According to r²SCAN, RbSc5Te8 [#12] has a shortest Rb–X distance (X in the first shell) of 3.918 Å and a maximum first-shell Rb–neighbour separation r_max of 4.196 Å. According to r²SCAN, RbRuS2 [C2/c] has a shortest Rb–X distance (X in the first shell) of 3.421 Å and a maximum first-shell Rb–neighbour separation r_max of 3.557 Å.